First-principles data

According to DFT (r2SCAN), Fe6AlGaSi4 (No. 139) (+3% uniaxial strain along [001]) has an electronic density of states near the Fermi level (within about 0.4 eV) of 0.566 states/eV per atom, a total energy per atom referenced to zero strain of 9.320 meV per atom and a σ (uniaxial, tension positive) of 9.209 GPa.
At the DFT (LDA) level, In5Ga2N3As4 (No. 160) shows an electronic density of states near the Fermi level (within about 0.4 eV) of 0.152 states/eV per atom.
According to AM05, TaPt (No. 51) has an electronic density of states near the Fermi level (within about 0.4 eV) of 0.757 states/eV per atom.
According to hybrid DFT (HSE06), hexagonal TiB2 has an electronic density of states near the Fermi level (within about 0.4 eV) of 0.114 states/eV per atom.
At the WC level, Ti3C2Si (P63/mmc) shows an electronic density of states near the Fermi level (within about 0.4 eV) of 0.307 states/eV per atom.
According to DFT (PBEsol), Sr2PdPtSb2 (Pc) (on the lattice of Sr2PdPtAs2) has an electronic density of states near the Fermi level (within about 0.4 eV) of 0.395 states/eV per atom.
At the DFT (PBEsol) level, MnVFe10 (No. 12) (remark: doubtful) shows an electronic density of states near the Fermi level (within about 0.4 eV) of 0.934 states/eV per atom, a spin polarization P close to the Fermi level of 33.78 %, an isotropic shear modulus μ (Hill approximation) of 102.7 GPa, a VRH-averaged elastic modulus E of 265.7 GPa, a frequency of the highest optical mode at Γ in the computed cell of 330.6 cm^-1 and a largest on-site spin moment of 2.224 μB.
At the rev-vdW-DF2 level, Cr6Al2GaC3 (No. 12) shows an electronic density of states near the Fermi level (within about 0.4 eV) of 0.895 states/eV per atom, a spin polarization P close to the Fermi level of -8.21 % and a largest on-site spin moment of 0.722 μB.
At the DFT (PBEsol) level, Ag2GaO4 (I41/a) shows an electronic density of states near the Fermi level (within about 0.4 eV) of 0.498 states/eV per atom and a frequency of the highest optical mode at Γ in the computed cell of 561.4 cm^-1.
At the DFT (LDA) level, Hf4S3Se3Te2 (No. 156) shows an electronic density of states near the Fermi level (within about 0.4 eV) of 0.246 states/eV per atom.
According to DFT (r2SCAN), Cr2MoCo (No. 225) (remark: doubtful) has an electronic density of states near the Fermi level (within about 0.4 eV) of 0.986 states/eV per atom, a spin polarization P close to the Fermi level of 53.72 %, a frequency of the highest optical mode at Γ in the computed cell of 259.7 cm^-1 and a largest on-site spin moment of 1.603 μB.
According to DFT (r2SCAN), CrMoNi8 (No. 83) has an electronic density of states near the Fermi level (within about 0.4 eV) of 1.167 states/eV per atom, a frequency of the highest optical mode at Γ in the computed cell of 280.2 cm^-1 and a mixing enthalpy with respect to I4/m MoNi4 and I4/m CrNi4 of 5.156 meV per atom.
At the vdW-DF3-opt1 level, Sn5GeSi3C3 (No. 8) shows an electronic density of states near the Fermi level (within about 0.4 eV) of 0.120 states/eV per atom.
At the DFT (PBEsol) level, ZrNiGe (No. 62) (on the lattice of TiNiGe) shows an electronic density of states near the Fermi level (within about 0.4 eV) of 0.428 states/eV per atom.
At the hybrid DFT (HSE06) level, half-Heusler ZrRuSb shows an electronic density of states near the Fermi level (within about 0.4 eV) of 0.943 states/eV per atom and a frequency of the highest optical mode at Γ in the computed cell of 209.4 cm^-1.
According to DFT (PBEsol), Mn2Rh2BiSb (No. 115) has an electronic density of states near the Fermi level (within about 0.4 eV) of 0.664 states/eV per atom, a spin polarization P close to the Fermi level of 12.85 %, a frequency of the highest optical mode at Γ in the computed cell of 217.2 cm^-1, a largest on-site spin moment of 3.669 μB and a mixing enthalpy with respect to F-43m MnRhSb and F-43m MnRhBi of 2.671 meV per atom.
According to hybrid DFT (HSE06), BaTiP2 (C2/m) has an electronic density of states near the Fermi level (within about 0.4 eV) of 0.167 states/eV per atom.
According to hybrid DFT (HSE06), Y3Bi5O4 (C2) has an electronic density of states near the Fermi level (within about 0.4 eV) of 0.266 states/eV per atom.
At the DFT (PBEsol) level, LaLuScCu3 (I4/mmm) shows an electronic density of states near the Fermi level (within about 0.4 eV) of 0.803 states/eV per atom.
According to hybrid DFT (HSE06), Ba3Lu2O7 (No. 139) (+2% biaxial strain in the (110) plane) has an electronic density of states near the Fermi level (within about 0.4 eV) of 0.748 states/eV per atom, a total energy per atom referenced to zero strain of 7.029 meV per atom and an average in-plane stress (σxx + σyy)/2 (tensile > 0) of 3.106 GPa.
According to DFT (r2SCAN), Y2AgAu3In2 (P-4m2) has an electronic density of states near the Fermi level (within about 0.4 eV) of 0.371 states/eV per atom, a frequency of the highest optical mode at Γ in the computed cell of 167.6 cm^-1 and a mixing enthalpy with respect to Fm-3m YAg2In and Fm-3m YAu2In of -6.703 meV per atom.
According to DFT (PBEsol), Ba4NiPt (No. 10) has an electronic density of states near the Fermi level (within about 0.4 eV) of 0.625 states/eV per atom, a frequency of the highest optical mode at Γ in the computed cell of 112.3 cm^-1 and a mixing enthalpy with respect to R-3m Ba2Pt and R-3m Ba2Ni of 3.733 meV per atom.
According to MVS, NiCu (No. 59) has an electronic density of states near the Fermi level (within about 0.4 eV) of 0.963 states/eV per atom, a spin polarization P close to the Fermi level of -69.02 % and a largest on-site spin moment of 0.609 μB.
According to HISS, Hf2TaNbSiGe (C2/c) has an electronic density of states near the Fermi level (within about 0.4 eV) of 0.322 states/eV per atom and a mixing enthalpy with respect to Immm Hf2TaNbGe2 and Immm Hf2TaNbSi2 of 0.219 meV per atom.